DFT results

Formula & Symmetry & Method & Result \\
\hline
tetragonal W$_{2}$MnB$_{2}$ & P4/mbm, #127 & r2SCAN & nearest neighbours (B–B) 1.85 Å; nearest neighbours (Mn–B) 2.33 Å; nearest neighbours (W–B) 2.33 Å \\
orthorhombic K$_{2}$U$_{2}$Se$_{5}$ & Cmce, #64 & r2SCAN+rVV10 & nearest neighbours (U–Se) 2.84 Å; nearest neighbours (K–Se) 3.24 Å \\
orthorhombic RaNiO$_{2}$ & Cmcm, #63 & r2SCAN+U & nearest neighbours (Ni–O) 1.89 Å; nearest neighbours (Ra–O) 2.77 Å \\
Ta4Nb7 & P-1 & r2SCAN & nearest neighbours (Nb–Nb) 2.83 Å; nearest neighbours (Ta–Nb) 2.84 Å \\
Ag3PtCl2F6 & C2/m & r2SCAN & nearest neighbours (Pt–F) 1.94 Å; nearest neighbours (Ag–Cl) 2.47 Å; nearest neighbours (Ag–F) 2.47 Å \\
rhombohedral CaGa$_{2}$SnO$_{6}$ & R$\bar{3}$, #148 & r2SCAN & nearest neighbours (Ga–O) 1.93 Å; nearest neighbours (Sn–O) 2.07 Å; nearest neighbours (Ca–O) 2.38 Å \\
Ca6Mg5Zn & Cmmm & r2SCAN & nearest neighbours (Ca–Zn) 3.27 Å; nearest neighbours (Ca–Mg) 3.33 Å \\
monoclinic Sr$_{3}$PdSn$_{3}$ & C2/m, #12 & r2SCAN & nearest neighbours (Pd–Sn) 2.77 Å; nearest neighbours (Sn–Sn) 2.94 Å; nearest neighbours (Sr–Sn) 3.36 Å \\